We ran r²SCAN+rVV10 with HSE06 band edges on C_P in potassium sodium tin phosphide (K₃Na₂SnP₃) [Cmce] (Wyckoff position 8f (0, 0.2, 0.41)) and found that its unpaired electrons (charge +2) is 1, its unpaired electrons (charge +1) is 0.00, its unpaired electrons (charge 0) is 1 and its unpaired electrons (charge -1) is 0.00. When O vacancy in TiSi2O6 [C2/c] (site 8f at 0.14 0.49 0.96) is calculated with r²SCAN with HSE06 band edges, the unpaired electrons (charge +2) is 0.00, the unpaired electrons (charge +1) is 1 and the unpaired electrons (charge 0) is 0.00. When Baᵢ in barium aluminum oxide (Ba₃Al₄O₉) [P-1] is calculated with r²SCAN with HSE06 band edges (remark: further charges may be stable), the unpaired electrons (charge +2) is 0.00 and the unpaired electrons (charge +1) is 1. When N_Ga in Ga₇BN₈ [Cm] (Wyckoff position 4b at (0.27, 0.25, 0.51)) is calculated with r²SCAN with HSE06 band edges (remark: further charges may be stable), the unpaired electrons (charge +2) is 0.00, the unpaired electrons (charge +1) is 1 and the unpaired electrons (charge 0) is 0.00. When As_Al in calcium aluminum arsenide (Ca₃Al₂As₄) [C2/c] is calculated with r²SCAN with HSE06 band edges (remark: further charges may be stable), the unpaired electrons (charge +2) is 0.00, the unpaired electrons (charge +1) is 1, the unpaired electrons (charge 0) is 0.00 and the unpaired electrons (charge -2) is 0.00. We ran r²SCAN with HSE06 band edges on Wᵢ in β-WLa₂O₆ [P2₁2₁2₁] (remark: further charges may be stable) and found that its unpaired electrons (charge +6) is 0.00, its unpaired electrons (charge +5) is 1, its unpaired electrons (charge +3) is 1, its unpaired electrons (charge +2) is 2, its unpaired electrons (charge +1) is 1 and its unpaired electrons (charge 0) is 0.00. We ran r²SCAN+rVV10 with HSE06 band edges on V_In in silver cadmium indium sulfide (AgCd₂InS₄) [I-42m] (remark: further charges may be stable) and found that its unpaired electrons (charge -3) is 0.00. We ran r²SCAN with HSE06 band edges on Zn on Se's site in MgZn3Se4 [P-43m] and found that its unpaired electrons (charge +2) is 0.00, its unpaired electrons (charge +1) is 1, its unpaired electrons (charge 0) is 0.00 and its unpaired electrons (charge -1) is 1.